GGA-PBEsol predicts that the (11-20) HfSiC₂ surface (space group R3m) (8.2 Å thick film) has an electron affinity of 3.1 eV.
GGA-PBEsol predicts that an As_Bi center in a sheet of LaBiO₂I₂ (1 in every 4 substituted) (remark: doubtful) has an electron affinity of 4.4 eV.